DFT results

NbScSi4 [Amm2], (010) slab, 3.6 Å thick film; DFT (LDA); N(E) within ~0.2 eV of EF: 0.563 states/eV per atom
Pb3Si3Sn2 [P3m1]; DFT-PBE; mean atomic volume: 32.1 A^3/atom